DFT results

## zirconium cobalt hydride [Cmcm], nickel at the cobalt position, doped with 25% nickel
GGA-PBEsol results
remark: doubtful
net spin magnetisation per cell: 1.194 μB

## GaTe, neutral Ga-on-Te antisite in a sheet, 36-atom cell
HSE06 results
remark: doubtful
net spin magnetisation per cell: 1 μB

## GeSi2O6 [C2], H substituting for O (site 2 of 3), 4.17% H
GGA-PBE results
net spin magnetisation per cell: 1 μB
maximum site-projected spin moment: 0.320 μB

## GaB5As6 [Cm], neutral As vacancy (site 4 of 6), 36-atom cell
PBEsol+D3 results
remark: doubtful: the moment doesn't fit the electron count, so bands are partly filled on this k-mesh
net spin magnetisation per cell: 0.891 μB
maximum site-projected spin moment: 0.088 μB

## ZnCdMg2S4 [R-3m], chlorine at the sulfur position (next to 3 Cd and 3 Mg), doped with 25% chlorine
revPBE results
remark: doubtful
net spin magnetisation per cell: 0.250 μB
maximum site-projected spin moment: 0.159 μB

## Al4Te2SeS [Pm], arsenic at the sulfur position, site fraction 1/4
GGA-PBE results
net spin magnetisation per cell: 0.996 μB
maximum site-projected spin moment: 0.254 μB

## SiSe2 [C2/c], As substituting for Se, 1 in 24
rev-vdW-DF2 results
net spin magnetisation per cell: 1 μB
maximum site-projected spin moment: 0.315 μB

## ZnMgSSe [Pmm2], arsenic at the selenium position, doped with 12.5% arsenic
LDA results
net spin magnetisation per cell: 1 μB
maximum site-projected spin moment: 0.548 μB